DFT results

According to PET-OMat-S (machine-learned potential), the (100) face of BaMn2Ge2 (I4/mmm) (4.0 Å thick film) has a surface energy of 1.0 J/m².
According to hybrid DFT (HSE06), the (11-20) surface of Na4AgI5 (R-3m) (4.5 Å film) has an electron affinity of 2.3 eV.
According to hybrid DFT (HSE06), a (110) film of ordered Sr1.5Ca0.5Zn (t ≈ 8 Å, outermost Ca atoms replaced with Cd) has a work function of 2.6 eV.
At the DFT-LDA level, a neutral Ga-on-In antisite in InGaAsSb (P-4m2) (32-atom cell, from the pure elements) (remark: doubtful: it includes the strain energy of another functional's geometry) shows a defect formation energy of 0.0 eV.